compound & system & theory & remark & result \\
\hline
Si(111) covered with adsorbed chlorine & reaction GeCl2(g) + Cl* → GeCl3* (insertion in a surface bond) at a surface Si atom, simulation cell of area 1.15 nm² & r²SCAN+rVV10 & not checked against measurements & pre-reaction adsorption energy (negative = energetically favorable) -0.32 eV; product energy relative to the isolated reactants 0.39 eV \\
(101)-oriented alpha-cristobalite SiO$_{2}$ with a silanol number of 4.9 OH/nm2 (all single silanols) & reaction O-AlEt2* + H → O-AlEt(CH2CH2)* + H2 (hydrogen abstraction by a radical; following O-H* + AlEt3 → O-AlEt2* + C2H6; the grafted Al is bonded to one O and one OH of the surface), simulation cell of area 1.63 nm² & RPBE//r²SCAN+rVV10 & not checked against measurements; no other adsorption site was searched & pre-reaction adsorption energy (negative = energetically favorable) 0.09 eV \\